Computed values

Calculations on Re substituting for Mo in MoRu2Al in Fm-3m (1 in 8) with revPBE (remark: doubtful: it includes the strain energy of another functional's geometry) yield a substitution energy of 0.81 eV.
With DFT-PBE, we obtain for Fe substituting for Ga (site 2 of 2) in InGa2Al2As5 in Imm2 (1 in 6) (remark: doubtful) a substitution energy of 1.78 eV.
Calculations on the Si(Ga) defect in GaBP2 in P3m1, #156 (1 of 9 replaced) with DFT-PBEsol yield a substitution energy of 0.59 eV.
Calculations on the N(O) defect (3-fold site) in sodium lithium niobium oxide NaLiNb2O6 in R3, #146 (1 of 24 replaced) with vdW-DF-cx (remark: doubtful: it includes the strain energy of another functional's geometry) yield a substitution energy of 4.98 eV.
Calculations on the O(F) defect in cubic europium(II) fluoride (1 of 16 replaced) with SevenNet-l3i5 (machine-learned potential) yield a substitution energy of 0.90 eV.
Calculations on the In(Ga) defect in hexagonal gallium phosphide (1 of 18 replaced) with DFT-PBEsol yield a substitution energy of 0.57 eV.
With DFT (LDA), we obtain for the Ta(Ti) defect in titanium tin sulfide TiSn2S6 in P-3m1, #164 (1 of 4 replaced) (remark: doubtful: it includes the strain energy of another functional's geometry) a substitution energy of 0.66 eV.
Calculations on Cl substituting for Te (site 3 of 3) in Bi2TeSe in P3m1 (1 in 9) with DFT (LDA) (remark: doubtful: it includes the strain energy of another functional's geometry) yield a substitution energy of -0.52 eV.
Calculations on Cr substituting for Mn in MnAl2Te4 in Fmm2 (1 in 4) with DFT-PBEsol yield a substitution energy of 0.78 eV.
With DFT-PBE, we obtain for the Al(Zn) defect (site 1 of 2) in magnesium zinc oxide MgZnO2 in P3m1, #156 (1 of 8 replaced) a substitution energy of -2.45 eV.
Calculations on a vanadium-on-Zr substitution in hafnium zirconium carbide HfZr3C4 in Pm-3m, #221 (1 of 12 replaced) with r2SCAN+SOC (remark: doubtful: it includes the strain energy of another functional's geometry) yield a substitution energy of 1.98 eV.
Calculations on Sb substituting for S in PdSeS in P21/c (1 in 8) with DFT (LDA) (remark: doubtful: it includes the strain energy of another functional's geometry) yield a substitution energy of -0.03 eV.
Calculations on the Mo(Zr) defect in zirconium indium nitride Zr2InN in P63/mmc, #194 (1 of 16 replaced) with MACE-MPA-0 (machine-learned potential) yield a substitution energy of 1.88 eV.
Calculations on Si substituting for P (site 1 of 3) in a sheet of GeP (1 in 18) with MACE-MPA-0+D3(BJ) (machine-learned potential) yield a substitution energy of 0.64 eV.
With optB88-vdW, we obtain for In substituting for Ga (site 5 of 5) in Ga5AlSb6 in P1 (1 in 10) (remark: doubtful: it includes the strain energy of another functional's geometry) a substitution energy of 0.23 eV.
Calculations on the Bi(Ru) defect in zirconium ruthenium oxide ZrRuO4 in Cmmm, #65 (1 of 4 replaced) with DFT (LDA) (remark: doubtful: it includes the strain energy of another functional's geometry) yield a substitution energy of -0.23 eV.